Q: What does r2SCAN+rVV10 give for the hexagonal La1 Ni1 Sb1(11-20) surface (P6_3/mmc) (6.5 Å thick film)?
A: The surface formation energy is 1.4 J m-2.

Task: estimate the r2SCAN result for an indium-for-aluminum substitution (In_Al) in tetragonal Al1 Bi1 La6 (P4/mmm) (1 in every 4 substituted).
Answer: density of states within about 0.4 eV of the Fermi energy 1.178 states/eV per atom

Q: What does PBEsol give for a (10-11)-oriented slab of Au1 Rh2 Y4 (≈12-Å-thick layer with the outermost Y substituted by Er, indices in the ordered crystal's lattice basis)?
A: The calculated E_gap is 0.0 eV.

Task: estimate the PBEsol result for tetragonal Ag4 Hf3 W4 Zr1 (I4mm) (remark: doubtful: the reference from which the result counts may be unsound).
Answer: formation energy referenced to the P4/nmm phases of HfWAg and ZrWAg -0.037 meV/atom

Task: estimate the HSE06 result for orthorhombic Cd1 Pb1 Sn2 Te4 (Cmmm).
Answer: calculated E_gap 0.0 eV

Q: What does r2SCAN give for a neutral chlorine vacancy defect (Vac_Cl) in a sheet of Cl1 Hg1 Te1 (36-atom cell, chemical potentials of the pure elements)?
A: The formation energy is 2.6 eV.

Q: What does rev-vdW-DF2 give for a palladium-for-platinum substitution (Pd_Pt) in skutterudite BaPt4Ge12 (1 in every 8 substituted)?
A: The density of states within about 0.4 eV of the Fermi energy is 0.503 states/eV per atom.

Task: estimate the OFR2 result for a neutral Sb-on-Ta antisite in Ta6GaSb (Pm-3) (32-atom cell).
Answer: density of states within about 0.4 eV of the Fermi energy 0.752 states/eV per atom

Q: What does HSE06 give for Si substituting for Pt in Pt (Fm-3m) (1 in 27)?
A: The density of states within about 0.4 eV of the Fermi energy is 1.064 states/eV per atom.

Task: estimate the r2SCAN result for Ni substituting for Ag in Ag2HgGeSe2Te2 (C2) (1 in 8).
Answer: lattice constant a 13.56 Å, unit-cell parameter b 6.167 Å, cell parameter along the c axis 6.118 Å, average bond length at the dopant site (4 nearest neighbors) 2.470 Å and volume change per atom -1.449 %

Q: What does HSE06 give for the orthorhombic Al1 Hf1 N1 Ti2(110) surface (Cmcm) (6.0 Å thick film) (remark: doubtful: it includes the strain energy of another functional's geometry)?
A: The surface formation energy is 2.5 J m-2.

Q: What does LDA give for monoclinic Hg1 Pb2 S3 (C2/m)?
A: The average electron effective mass is 0.20 m_0.

Task: estimate the r2SCAN+rVV10 result for the rhombohedral C4 Cr2 Nb1 Ta1(11-20) surface (R-3m) (6.1 Å thick film).
Answer: total magnetic moment per atom 0.7 Bohr magnetons per atom

Task: estimate the WC result for a neutral As vacancy (site 2 of 4) in Ga2AlAs2Sb (Pm) (24-atom cell) (remark: doubtful).
Answer: total spin moment per cell 0.481 μB and largest atomic spin magnetic moment 0.097 μB

Q: What does WC give for the tetragonal Cd1 Cs2 Ge1 Te4(100) surface (I-42m) (9.0 Å thick film)?
A: The calculated minimum direct band gap is 1.360 eV.

Task: estimate the PBEsol result for a copper-for-indium substitution (Cu_In) in monoclinic In2Ge2O7 (1 in every 6 substituted).
Answer: total spin moment per cell 2 μB and largest atomic spin magnetic moment 0.932 μB